Computed values

## NaAg4Cl5(100) slab in I4/mmm, film thickness 3.9 Å
HSE06 hybrid DFT results
IP: 6.94 eV

## Bi2OS2, sheet
DFT (PBEsol) results
IP: 5.31 eV

## ordered Mg0.5Cd0.25Zn0.25Se(100) slab in I-42m, film thickness 8.9 Å
r2SCAN meta-GGA results
IP: 6.13 eV

## Fr5HF4(100) slab in I4/m, film thickness 9.7 Å
r2SCAN+D4+SOC results
IP: 3.03 eV

## Cu2SnS2Se in Cmc21, (110) surface, 5.8 Å film
WC results
IP: 5.06 eV

## PbS2, (010) film, about 10 Å thick, with Sn for the outermost Pb
r2SCAN meta-GGA results
IP: 4.58 eV

## Ba2ThS6(100) slab in P42/nmc, film thickness 8.2 Å
HISS results
IP: 5.12 eV

## Y2CBr2 in R-3m, sheet, 1 layer
HSEsol+SOC results
IP: 6.18 eV

## InAlBP3(11-20) slab in P3m1, film thickness 7.4 Å
rMS-RPBEl results
IP: 5.24 eV

## mercury selenide in Pnma, sheet, 1-layer
rVV10 results
IP: 5.31 eV
experimental value: HgSe (F-43m): ionisation energy 5.8 eV (photoelectric threshold)

## Zn3S2Te(10-10) slab in P63mc, film thickness 3.4 Å
optPBE-vdW results
IP: 4.97 eV

## Hg2ZnSTe2(100) slab in I-4m2, film thickness 10.9 Å
HSEsol results
IP: 5.50 eV